1. ordered Ge$_{2.5}$Si$_{0.5}$N$_4$ (I$\bar{4}$): LDA unit-cell parameter a 6.730 Å, c-axis length 6.674 Å, density 5.530 g/cm3, average nearest-neighbor distance ⟨d$_{NN}$⟩ 1.796 Å
2. Ag$_4$Cu$_5$SbSn$_2$ (Cm), (001) plane strained biaxially by -1.5%: PBEsol unit-cell parameter a 14.26 Å, unit cell dimension b 4.041 Å, c-axis length 7.702 Å, density 9.691 g/cm3, average nearest-neighbor distance ⟨d$_{NN}$⟩ 2.728 Å, smallest first-neighbour distance of antimony 2.703 Å